DFT results

According to DFT-LDA, Ni7Al2Pb2 (P-6m2) (on the lattice of Ni7Al2Ge2) has a density of states within about 0.4 eV of the Fermi level of 0.494 states/eV per atom.
According to GLLB-SC, Pb2STe (Pmm2) (+1.5% biaxial strain in the (100) plane) has a mean electron effective mass of 0.26 electron masses.